Simulation summary

crystal; system; functional; remark; result
amorphous SiO2 with 4.1 Si-CH3 groups/nm²; "reaction Hf(NEtMe)4 → Hf(NEtMe)3* + NEtMe* (opening one of the surface's Si-O bonds; Hf(NEtMe)4 = tetrakis(ethylmethylamido)hafnium), A = 1.45 nm² per cell"; ωB97M-V//r²SCAN+rVV10; "r2SCAN+rVV10 missed its lab check on barriers; a lower path may exist; may include the release of crowding strain; one patch of a glass that a learned potential made; the saddle covers only part of the step; the slab may have a lower form"; "activation barrier relative to the adsorbed state 1.48 eV; ETS − E(separated reactants) 0.50 eV"
Ge(100)-(2×1), with one H on each dimer atom; reaction Ge-H* + aniline → Ge-NHPh* + H2, 1.28 nm² cell; optB88-vdW//r²SCAN+rVV10; "r2SCAN+rVV10 missed its lab check on barriers; a lower path may exist"; "activation barrier relative to the adsorbed state 1.96 eV; ETS − E(separated reactants) 1.47 eV"
hydroxylated monoclinic ZrO2(-111), with 4.5 bridging OH per nm², carrying the product of Ru(chd)(CO)3 → Ru(chd)(CO)2* + CO; reaction Ru(chd)(CO)2* + H2 → Ru(chd)(CO)(H2)* + CO, A = 1.33 nm² per cell; rev-vdW-DF2//r²SCAN+rVV10; not checked against measurements; "activation barrier relative to the adsorbed state 1.44 eV; ETS − E(separated reactants) 1.33 eV; final-state energy with products adsorbed, relative to reactants at infinite separation 1.10 eV; reaction energy between isolated reactants and isolated products 1.40 eV; reaction energy for desorption of the gaseous product 0.30 eV"
a-Ta2O5 (4.7 OH/nm²) bearing O-MoOF3* from O-H* + MoOF4 → O-MoOF3* + HF; reaction MoOF3* + H2 → MoHF3(OH)*, A = 1.27 nm² per cell; ωB97M-V//r²SCAN+rVV10; "not checked against measurements; one patch of a glass that a learned potential made; the precursor's own reaction is doubtful; the slab has a lower form"; "activation barrier relative to the adsorbed state 2.55 eV; ETS − E(separated reactants) 2.47 eV; final-state energy with products adsorbed, relative to reactants at infinite separation 1.05 eV"
bare W(110) surface; "reaction Mo(C6H6)2 → C12H11Mo* + H* (by C-H scission) at a full inhibitor layer of aniline (bound by aniline → C6H6N* + ½ H2; 2.7 per nm²), A = 1.48 nm² per cell"; rev-vdW-DF2//r²SCAN+rVV10; "not checked against measurements; the inhibitors move aside, over an unknown barrier"; activation barrier relative to the adsorbed state 1.38 eV
amine-functionalized monoclinic HfO2(001) bearing 3.8 bridging NH2 and 3.8 bridging OH groups per square nanometer; "reaction Hf(NMe2)4 → HfC8H24N4(H)* (in which the surface's O-H bond parts, with what it took from the surface in brackets; Hf(NMe2)4 = tetrakis(dimethylamido)hafnium), A = 1.06 nm² per cell"; rev-vdW-DF2//r²SCAN+rVV10; "r2SCAN+rVV10 missed its lab check on barriers; crowded by its periodic images; the slab has a lower form"; "activation barrier relative to the adsorbed state 0.23 eV; ETS − E(separated reactants) -0.73 eV"
bare Ru(0001) surface; reaction Mn(EtCp)2 → Mn(EtCp)* + EtCp* (Mn(EtCp)2 = bis(ethylcyclopentadienyl)manganese), A = 1.01 nm² per cell; r²SCAN+rVV10; "this method missed its lab check on barriers; crowded by its periodic images; from a constrained structure, not a true saddle; the adsorbed molecule has a nearly broken bond"; activation barrier relative to the adsorbed state 0.68 eV
AlN(0001), with NH2 on three in four of the top Al atoms and NH3 on the rest, carrying the product of Mo(cht)(CO)3 → Mo(cht)(CO)2* + CO; reaction Mo(cht)(CO)2* + H2 → Mo(cht)(CO)(H2)* + CO, 1.00 nm² cell; rev-vdW-DF2//r²SCAN+rVV10; "not checked against measurements; the ligand could probably leave far faster unaided; the polar slab has an unscreened field"; "activation barrier relative to the adsorbed state 2.02 eV; ETS − E(separated reactants) 1.93 eV"
a-Al2O3 with a surface OH coverage of 7.2 per nm²; "reaction C6H12BO3* + H* → C6H13BO3 at a full inhibitor layer of pinacolborane (bound by HBpin + H* → BC6H12O2* + H2; 2.7 per nm²), A = 1.11 nm² per cell"; ωB97M-V//r²SCAN+rVV10; "r2SCAN+rVV10 missed its lab check on layers' densities and losses; one patch of a glass that a learned potential made; the slab has a lower form"; "barrier height 0.76 eV; ΔEr (products adsorbed on the surface) 0.53 eV; reaction energy after desorption of the gaseous product 1.61 eV; reaction energy for desorption of the gaseous product 1.08 eV"
disordered RuO2 layer on Ru(0001), with 3.8 OH per nm² (a model of ruthenium's native oxide); reaction HfCpCl3 → Hf(C5H5)Cl2* + Cl* (HfCpCl3 = trichloro(cyclopentadienyl)hafnium), 1.57 nm² cell; rev-vdW-DF2//r²SCAN+rVV10; "r2SCAN+rVV10 missed its lab check on barriers; a structure isn't fully relaxed; an unconfirmed saddle; includes a change of the surface's moments; its electronic state is in doubt; one patch of a glass that a learned potential made"; activation barrier relative to the adsorbed state 0.43 eV
H-terminated 4H-SiC(0001) (one H per surface Si atom); reaction Ru(dmbd)(CO)3 → Ru(dmbd)(CO)2* + CO (Ru(dmbd)(CO)3 = tricarbonyl(2,3-dimethylbutadiene)ruthenium), A = 0.98 nm² per cell; optB88-vdW//r²SCAN+rVV10; "r2SCAN+rVV10 missed its lab check on barriers; on the hexagonally stacked one of this polytype's two terraces"; "activation barrier relative to the adsorbed state 1.62 eV; ETS − E(separated reactants) 1.01 eV"
Si(100)-2×1 fully covered by H–Si–Si–NH2 dimers with the same orientation along the row; reaction N-H* + Hf(MeCp)2Me(OMe) → N-Hf(MeCp)2Me* + MeOH (Hf(MeCp)2Me(OMe) = methoxo(methyl)bis(methylcyclopentadienyl)hafnium), A = 1.18 nm² per cell; rev-vdW-DF2//r²SCAN+rVV10; "r2SCAN+rVV10 missed its lab check on barriers; a lower path may exist; crowded by its periodic images"; activation barrier relative to the adsorbed state 1.13 eV
pristine (100) surface of TiN; "reaction [C4H11Si]* + Ru(tmm)(CO)3 → [C4H11Si]Ru(tmm)(CO)2* + CO (Ru(tmm)(CO)3 = tricarbonyl(trimethylenemethane)ruthenium) at a full inhibitor layer of butylsilane (bound by SiH3(nBu) → SiC4H11* + ½ H2; 5.6 per nm²), A = 1.78 nm² per cell"; optB88-vdW//r²SCAN+rVV10; "not checked against measurements; from a constrained structure, not a true saddle; its electronic state is in doubt; other bonds change too"; activation barrier relative to the adsorbed state 6.87 eV
bare Co(0001) surface; reaction Co(CO)3(NO) → Co(CO)3* + NO*, A = 0.84 nm² per cell; rev-vdW-DF2//r²SCAN+rVV10; r2SCAN+rVV10 missed its lab check on barriers; "activation barrier relative to the adsorbed state 0.37 eV; ETS − E(separated reactants) -2.20 eV"
bare Cu(111) surface; "reaction C4H7O2* → C4H7O* + O* at a full inhibitor layer of butanoic acid (bound by nPrCOOH → C4H7O2* + ½ H2; 6.1 per nm²), A = 1.48 nm² per cell"; optB88-vdW//r²SCAN+rVV10; r2SCAN+rVV10 missed its lab check on layers' densities and losses; barrier height 2.20 eV
Si0.5Ge0.5(100)-(2×1), with one H on each dimer atom; reaction MoO2Cl2 → MoO2Cl* + Cl* (opening one of the surface's Si-Ge bonds), 1.22 nm² cell; HSE06-D3(BJ)//r²SCAN+rVV10; "r2SCAN+rVV10 missed its lab check on barriers; one random arrangement of the alloy"; "activation barrier relative to the adsorbed state 1.60 eV; ETS − E(separated reactants) 0.93 eV"
bare Mo(110); reaction AlCl3 → AlCl* + Cl* + Cl* (in which further bonds part too), 1.12 nm² cell; optB88-vdW//r²SCAN+rVV10; "r2SCAN+rVV10 missed its lab check on barriers; the saddle may be that of another motion"; "activation barrier relative to the adsorbed state 0.21 eV; ETS − E(separated reactants) -2.41 eV"
amorphous WO3 with 4.1 OH per nm² (a model of tungsten's native oxide), carrying the product of O-H* + Mo(NtBu)2(NMe2)2 → O-Mo(NtBu)2(NMe2)* + HNMe2; reaction Mo(NtBu)2(NMe2)* + H2 → MoH(NtBu)2* + HNMe2, 1.46 nm² cell; optB88-vdW//r²SCAN+rVV10; "not checked against measurements; one patch of a glass that a learned potential made; the precursor's own reaction is doubtful"; "activation barrier relative to the adsorbed state 1.42 eV; ETS − E(separated reactants) 1.28 eV; final-state energy with products adsorbed, relative to reactants at infinite separation -0.11 eV; reaction energy between isolated reactants and isolated products 0.73 eV; reaction energy for desorption of the gaseous product 0.84 eV"
amorphous MoO3 with 4.1 OH/nm² (model of the native oxide on Mo); "reaction BuPO3H2* → BuPO3H2 at a full inhibitor layer of butylphosphonic acid (bound by BuPO3H2 + OH* → PC4H10O3* + H2O; 3.4 per nm²), A = 1.46 nm² per cell"; r²SCAN+rVV10; "this method missed its lab check on layers' densities and losses; from a constrained structure, not a true saddle; one patch of a glass that a learned potential made"; barrier height 1.42 eV
amorphous Si2N2O functionalized with NH2 at 1.7/nm², OH at 3.4/nm² and NH at 3.4/nm²; reaction N-H* + Ru(PhEt)(Et-chd) → N-Ru(Et-chd)(PhEt·H)* (Ru(PhEt)(Et-chd) = (1-ethyl-1,4-cyclohexadiene)(ethylbenzene)ruthenium), A = 1.18 nm² per cell; optB88-vdW//r²SCAN+rVV10; "r2SCAN+rVV10 missed its lab check on barriers; a lower path may exist; crowded by its periodic images; its edge-sharing tetrahedra may be unusually reactive; one patch of a glass that a learned potential made; the slab has a lower form"; "activation barrier relative to the adsorbed state 1.99 eV; ETS − E(separated reactants) 0.81 eV"
hydroxylated hexagonal La2O3(0001), with 10.0 OH per nm²; "reaction C6H6N* + H* → aniline at a full inhibitor layer of aniline (bound by aniline + OH* → C6H6N* + H2O; 3.3 per nm²), 1.20 nm² cell"; ωB97M-V//r²SCAN+rVV10; "r2SCAN+rVV10 missed its lab check on layers' densities and losses; the slab has a lower form; the surface has many forms, and lower ones may exist"; "barrier height 0.91 eV; ΔEr (products adsorbed on the surface) 0.56 eV"
clean NiSi(010) (Pnma setting, b the shortest axis); reaction RuCp2 → Ru(C5H5)* + C5H5* (RuCp2 = bis(cyclopentadienyl)ruthenium), A = 1.13 nm² per cell; r²SCAN+rVV10; "this method missed its lab check on barriers; a higher saddle may lie on the way; a structure isn't fully relaxed; crowded by its periodic images; the adsorbed molecule has a nearly broken bond; the path was followed in a higher electronic state; the slab has a lower form"; activation barrier relative to the adsorbed state 1.50 eV
bare C54-TiSi2(001); "reaction [C2H5O]* + MoCl5 → Cl* + [C2H5O]MoCl4 at a full inhibitor layer of ethanol (bound by EtOH → C2H5O* + H*; 5.1 per nm²), 1.57 nm² cell"; optB88-vdW//r²SCAN+rVV10; "not checked against measurements; an unconfirmed saddle; the adsorbed precursor is ionized, so this holds only at about one per cell; the slab has a lower form"; activation barrier relative to the adsorbed state 0.82 eV
F/NH-terminated amorphous Si3N4 (4.3 F nm⁻², 4.3 NH nm⁻²); reaction N-H* + Ru(PhEt)(Et-chd) → N-Ru(Et-chd)(PhEt·H)* (Ru(PhEt)(Et-chd) = (1-ethyl-1,4-cyclohexadiene)(ethylbenzene)ruthenium), A = 1.16 nm² per cell; ωB97M-V//r²SCAN+rVV10; "r2SCAN+rVV10 missed its lab check on barriers; a higher saddle may lie on the way; a lower path may exist; crowded by its periodic images; its edge-sharing tetrahedra may be unusually reactive; one patch of a glass that a learned potential made; the slab has a lower form"; activation barrier relative to the adsorbed state 2.81 eV